First-principles data

With PET-MAD-S 1.6 (machine-learned potential), we obtain for In4Al2N3As3 (space group P3m1) a softest optical mode frequency at q = 0 (negative if unstable) of 30.45 1/cm.